Computed values

We ran r2SCAN on Co3Pd2 in R-3m (spins ferromagnetic) and found that its density of states within about 0.4 eV of the Fermi level is 0.913 states/eV per atom, its spin polarisation near the Fermi level is -68.79 % and its largest spin moment on one atom is 2.144 μB.

When orthorhombic ordered Mg$_{0.5}$Cd$_{0.5}$SiAs$_2$ in Fmm2, No. 42 is calculated with HSE06, the calculated band gap is 0.7 eV.